Calculated properties

| Crystal | Space group | Functional | Mean atomic volume [Å^3/atom] |
|---|---|---|---|
| HgKN3O6 | #146 | r²SCAN | 14 |